At the DD-r2SCAN level, a complex of substitutional Ta on the Hf site and an O self-interstitial in ordered Hf0.5Zr0.5O2 in Pc (ordered alloy, lowest-energy configuration for each charge state) (remark: not checked against measurements) shows a relaxation volume (charge -2, Fermi level at the valence band top) of 5.8 Å³ and a relaxation volume (charge -2, Fermi level at the conduction band bottom) of 1.5 Å³. At the DFT-PBEsol level, Mn in an interstitial position in zinc-blende SiC (in the lowest-lying minimum on its diffusion path) (remark: not checked against measurements) shows a relaxation volume (charge +1, Fermi level at the valence band top) of 7.3 Å³ and a relaxation volume (charge +1, Fermi level at the conduction band bottom) of 6.7 Å³.